Calculated properties

r2SCAN+rVV10 run on amorphous SiO₂ with 4.1 OH groups per square nanometer, reaction O-H* + SiMe3(OEt) → O-SiMe3* + EtOH (first ligand exchange), 1.45 nm² supercell (remark: one patch of a glass that a learned potential made) finished: Bader charge of the reacting H atom at the transition state = 0.65 e, Bader charge of the reacting Si atom at the transition state = 3.03 e
r2SCAN+rVV10 run on amorphous Si3N4 with 4.3 NH2 and 4.3 NH per nm², reaction N-H* + Hf(MeCp)2Me(OMe) → N-Hf(MeCp)2Me* + MeOH (Hf(MeCp)2Me(OMe) = methoxo(methyl)bis(methylcyclopentadienyl)hafnium), 1.16 nm² cell (remark: one patch of a glass that a learned potential made; the slab has a lower form) finished: Bader charge of the reacting H atom at the transition state = 0.59 e, Bader charge of the reacting Hf atom at the transition state = 2.26 e, Bader charge of the reacting O atom at the transition state = -1.24 e
r2SCAN+rVV10 run on amorphous TiO₂ surface bearing 4.1 OH groups per nm², reaction O-H* + HfCl4 → O-HfCl3* + HCl at a full inhibitor layer of 3-hexyne (bound by hexyne + H* → C6H11*; 2.7 per nm²), surface cell area 1.46 nm² (remark: an unconfirmed saddle; one patch of a glass that a learned potential made) finished: Bader charge of the reacting H atom at the transition state = 0.40 e, Bader charge of the reacting Hf atom at the transition state = 2.53 e, Bader charge of the reacting Cl atom at the transition state = -0.39 e
r2SCAN+rVV10 run on amorphous HfO₂ surface bearing 6.7 OH groups per nm², reaction O-H* + AlMe2(OiPr) → O-AlMe(OiPr)* + CH4 (AlMe2(OiPr) = isopropoxodimethylaluminium), surface cell area 1.19 nm² (remark: one patch of a glass that a learned potential made) finished: Bader charge of the reacting H atom at the transition state = 0.40 e, Bader charge of the reacting Al atom at the transition state = 2.49 e, Bader charge of the reacting C atom at the transition state = -0.61 e